Simulation summary

Formula; Functional; Relative energy (rocksalt phase = 0) [meV/atom]
h-BN-type MgO; PBE; 37.00